Calculations on the reaction O-Co(iPr-amd)* + NH3 → O-Co(NH2)* + HiPr-amd (co-reactant's ligand exchange; following O-H* + Co(iPr-amd)2 → O-Co(iPr-amd)* + HiPr-amd; the grafted Co is bonded to one O and one OH of the surface; iPr-amd = N,N'-diisopropylacetamidinato) on SiO2(101) surface (α-cristobalite) bearing 4.9 OH/nm² as single silanols (surface cell area 1.63 nm²) with r²SCAN+rVV10 (remark: the reference surface isn't in its lowest form; the reference surface relaxed to a lower form) yield a new Co-N bond length in the product of 1.81 angstrom.